Simulation summary

Q: What does rev-vdW-DF2 give for the elementary step SiF3CH3* + * → SiF2CH3* + F* on Mo3Si(110) with Si termination (remark: not checked against measurements)?
A: The reaction energy with each species adsorbed separately is -0.05 eV.

Q: What does TASK give for a silicon vacancy (V_Si) in the vicinity of the Si(001)-Si4O5N2 interface (8.9 Å from interface 2 into the Si, bonded to 4 Si atoms) (remark: one site in one model; shallow levels aren't counted; a nearby site is lower; a lower state of another sort isn't counted; the defect moves or rebonds away from this site; a broken-symmetry spin state)?
A: The stable charge state at the Si VBM is 0.00 e and the defect charge state with the Fermi level at the Si conduction band edge is -2 e.

Task: estimate the HSE06 on r2SCAN geometries result for an O atom (neighbours Zn at 2.03 Å (which has 4 O), In at 2.12 Å (6 O), In at 2.26 Å (6 O), In at 2.42 Å (5 O); 3.22 Å from the defect) at interstitial H (charge -1; as H on metal; nearest metals In at 1.8 Å, Zn at 1.9 Å, Zn at 2.1 Å, Zn at 2.3 Å and In at 3.2 Å) in a-InGaZnO4 (cooling rate 3 K/ps) (remark: such values missed their lab check; a learned potential made the glass; usually not the lowest form at this charge; includes a lasting rearrangement of the glass).
Answer: NQCC C_Q for ¹⁷O 3.10 MHz and electric field gradient asymmetry parameter 0.36

Q: What does transition-state theory on rev-vdW-DF2//r2SCAN+rVV10 give for the reaction C2H5S* + H2 → EtSH + H* at a full inhibitor layer of ethanethiol (bound by EtSH → C2H5S* + ½ H2; 6.3 per nm²) on clean ruthenium (0001) surface (1.57 nm² supercell, gas pressure 10 Pa) (remark: r2SCAN+rVV10 missed its lab check on layers' densities and losses; a lower path may exist; the loss may only thin the layer)?
A: The log10 of net reaction events per site per second at 150 °C, disregarding competing reactions is -6.4, the log10 of net reaction events per site per second at 250 °C, disregarding competing reactions is -4.5, the log10 of net reaction events per site per second at 350 °C, disregarding competing reactions is -3.2 and the log10 of net reaction events per site per second at 450 °C, disregarding competing reactions is -2.3.

Q: What does DFT (r2SCAN) give for hexagonal TaN (space group P-6m2, no. 187) (WC prototype, relaxed (0001)[1-100] shear at fixed hydrostatic pressure P = 8 GPa, stress and strain referenced to the unsheared crystal at P)?
A: The shear stress (true) at 17.5% applied shear strain is 31.4 GPa, the shear stress (true) at 19.2% applied shear strain is 30.5 GPa and the shear stress (true) at 21% applied shear strain is 28.8 GPa.

Q: What does DFT-PBEsol give for the band of the antisymmetric deformation of CH3 bonded to Si (6 modes per cell) at the reacting site after the step O-H* + SiMe3Cl → O-SiMe3* + HCl on a-SiO2 with 4.1 surface OH sites per nm² (simulation cell of 1.5 nm²) (remark: not checked against measurements; one small patch, and a learned potential made the glass; the product may have lower forms)?
A: The IR intensity per cell with the field normal to the surface is 8.7 km/mol.

Task: estimate the r2SCAN+rVV10 result for wurtzite Al0.67Sc0.33N with Y on 8.33% of the cation sites ((0001) film at +1% biaxial strain, one quasi-random Al28Sc16Y4N48 cell, lowest unconstrained path found for polarization reversal in 48 formula units) (remark: not checked against measurements).
Answer: ferroelectric switching barrier 53.7 meV per formula unit

Task: estimate the RPBE//rev-vdW-DF2 result for F-precovered Ir(111) (9.7 F per nm²) with adsorbed CH (A = 1.03 nm²) (remark: the same calculation in rev-vdW-DF2 missed its lab check on clean surfaces).
Answer: formation energy referenced to gas-phase CH4 and H2 1.03 eV and ΔΔE_ads vs. clean surface (positive = weaker binding) 0.20 eV